Calculated properties

We ran B3LYP-D4/C-PCM on aqueous SiH(OH)2-H (before any attack on the bond shown by the dash) and found that its length of the Si–H bond to the leaving group is 1.480 Å.

We ran B3LYP-D4/C-PCM on the second transition state in the aqueous cleavage of the Si-H bond of Si(SiH3)F2-H (a cluster model of silicon) by HF with H3O⁺ (3 further explicit waters, etchant at 1 mol/L, its parts already together, associative path; at this point: Si-H breaks and H transfer) and found that its length of the Si–H bond to the leaving group is 1.701 Å and its unsigned wavenumber of the imaginary mode is 848 cm^-1.